## MnCaSrSeO$_{6}$ [I$\bar{4}$]
vdW-DF2 results
remark: not the ground state
volume: 12.5 Å³ per atom

## Si5C [P3m1]
GFN1-xTB (tight binding) results
lowest optical phonon at the zone centre (negative if imaginary): 94.99 cm⁻¹